Simulation summary

At the r²SCAN level, ordered PbGe0.5Sn0.5 (space group P3m1, trigonal) (under biaxial strain of -1.6% in the (0001) plane) shows a density of states within about 0.2 eV of the Fermi level of 0.149 states/eV per atom and a mean in-plane stress, positive in tension of -1.331 GPa.